Computed values

formula & space group & system & theory & remark & result \\
\hline
Ta2Mo5 intermetallic & R-3m & (0001) surface plane, 19.3 Å film & HSEsol+SOC & - & work function 4.03 eV \\
Mn5Si3-type Y5Si3 & - & point defect Cu_Si, 1 in 12 & HSE06 hybrid DFT & doubtful: it includes the strain energy of another functional's geometry & substitution energy 2.31 eV \\
rock salt NdP & - & point defect Sc_Nd, 1 in 16 & r2SCAN meta-GGA & doubtful: the run may have ended in a false, metastable or unconverged electronic or spin state & substitution energy 1.97 eV \\
calcium copper silicide (CaCu2Si) & P63/mmc & point defect Ag_Cu, 1 in 16 & PET-OMat-S (machine-learned potential) & - & substitution energy 0.47 eV \\
Ca2Pd intermetallic & P-62m & - & r²SCAN+SOC & - & density of states within about 0.2 eV of the Fermi level 0.499 states/eV per atom \\
manganese aluminum germanide (MnAl2Ge) & - & (001)-oriented film, about 8 Å thick (on the ordered crystal's own axes), with Ga for the outermost Al & r2SCAN meta-GGA & - & calculated band gap 0.00 eV \\
MoPt3 intermetallic & Pmmm & point defect Ni_Pt (next to 4 Mo and 8 Pt), 8.33% Ni & r2SCAN meta-GGA & - & density of states within about 0.4 eV of the Fermi level 0.768 states/eV per atom \\
titanium iron carbide (TiFe3C) & Pm-3m & neutral point defect Vac_C, 35-atom cell & HSE06 hybrid DFT & - & density of states within about 0.4 eV of the Fermi level 0.258 states/eV per atom \\
Br1 I1 Pb1 (010) surface & Pnma & 11.2 Å film & PBEsol+D3(BJ) & - & ionization potential 6.22 eV \\
HfPdCu & P4/nmm & Ag substituting for Pd, 1 in 8 & GAM & - & substitution energy 1.35 eV \\
PdAgZnIn intermetallic & F-43m & - & HSE06 hybrid DFT & - & density of states within about 0.2 eV of the Fermi level 0.233 states/eV per atom; mean Fermi velocity 15.02 10⁵ m/s \\
tantalum phosphide (TaP) & I41md & point defect Mo_Ta, 1 in 18 & DFT (PBEsol) & - & substitution energy 0.62 eV \\
Mn2Fe2PdNi3 & P4/mmm & (110) surface, 3.7 Å film & r2SCAN meta-GGA & - & density of states within about 0.2 eV of the Fermi level 0.596 states/eV per atom; spin polarisation near the Fermi level -56.98 %; largest spin moment on one atom 4.074 μB \\
LaAuPb intermetallic & Cmc21 & - & DFT (PBEsol) & - & lattice constant a 4.845 Å; lattice constant b 8.391 Å; lattice constant c 7.764 Å \\
lanthanum iron aluminum oxide (LaFe2AlO6) & Imm2 & (100) surface plane, 8.4 Å film & DFT (PBEsol) & - & work function 5.44 eV \\
Ca1 Cd1 H1 P1 & P63mc & - & BEEF-vdW & doubtful: it includes the strain energy of another functional's geometry & formation energy -0.54 eV/atom \\
scandium oxide (Sc4O) & Cmce & - & r2SCAN meta-GGA & - & density of states within about 0.2 eV of the Fermi level 1.517 states/eV per atom \\
As2 In5 N1 P2 (010) surface & Cm & 6.1 Å film & HSE06 hybrid DFT & - & ionization potential 5.54 eV \\
Zr2ZnGa3 intermetallic & R-3m & neutral point defect Vac_Zr, 24-atom cell, from the pure elements & HSE06 hybrid DFT & doubtful: it includes the strain energy of another functional's geometry & formation energy 2.30 eV \\
Zr6FeCo5 intermetallic & Cmmm & (010) surface plane, 20.0 Å film & DFT (PBEsol) & - & surface energy 1.73 J/m2 \\
InGaAsSb & P4mm & - & HISS & - & density of states within about 0.2 eV of the Fermi level 0.302 states/eV per atom; mean Fermi velocity 9.436 10⁵ m/s \\
titanium molybdenum telluride (TiMo3Te8) & P-6m2 & neutral point defect Vac_Te (site 1 of 4), 36-atom cell, from the pure elements & PET-OMAD-S (machine-learned potential) & doubtful: it includes the strain energy of another functional's geometry & formation energy 2.26 eV \\
Al4 As4 Ga1 Sb1 (100) surface & I-4m2 & 8.2 Å film & PET-MAD-S 1.6+D3(BJ) (machine-learned potential) & - & surface energy 0.88 J/m2 \\
Al5 As4 Ga1 P2 & P3m1 & neutral point defect Vac_Al (site 2 of 5), 48-atom cell, from the pure elements & HSE06 hybrid DFT & doubtful: it includes the strain energy of another functional's geometry & formation energy 4.71 eV \\
V11Mo intermetallic & Immm & (001) surface plane, 19.0 Å film & DFT (PBEsol) & - & work function 4.87 eV \\
ordered Si0.5Ge0.375Sn0.125 & Cmm2 & neutral point defect Vac_Sn, 32-atom cell, from the pure elements & DFT-LDA & doubtful: it includes the strain energy of another functional's geometry & formation energy 3.34 eV \\
strontium yttrium copper oxide (Sr2YCu3O6) & - & (101)-oriented film, about 11 Å thick (on the ordered crystal's own axes), with Ag for the outermost Cu & DFT (PBEsol) & - & mean distance to the nearest neighbour 1.997 Å; height between the outermost atoms 10.26 Å; distance from a replaced site to the nearest atom of the rest of the film 2.009 Å \\
Cu2 O4 Si1 Zn1 & C2/m & point defect F_O (4-fold site), 1 in 16 & r2SCAN meta-GGA & - & calculated widest gap near the Fermi level 0.910 eV; calculated gap between filled and empty levels 0.000 eV \\
Sc3Rh intermetallic & Pnma & (010) surface plane, 8.4 Å film & DFT (PBEsol) & - & work function 3.00 eV \\
Rh5PtAl6 intermetallic & C2/m & point defect Ge_Al (next to 6 Al, 2 Pt and 6 Rh), 1 in 18 & HSE06 hybrid DFT & - & substitution energy 1.85 eV \\
strontium yttrium sulfide (Sr2YS3) & P-3m1 & neutral point defect Vac_S (next to 6 Sr), 24-atom cell & r2SCAN meta-GGA & - & mean outward shift of the defect site's first shell of neighbours -0.004 Å; largest shift of a host atom 0.018 Å \\
Al1 Ga2 In1 S2 Se2 & Cm & - & rev-vdW-DF2 & - & electron effective mass 0.14 m_e \\